ZnPbS₂ (R3̄m) by WC -> B_0 85 GPa
In5P3As2 (I-4m2) by LDA -> B_0 66 GPa
ordered ZnSe₀.₅Te₀.₅ (R3̄m) by PET-OMAD-S (machine-learned potential) -> B_0 64 GPa
Na₂NiO₂ (I4/mmm) by PBE -> B_0 31 GPa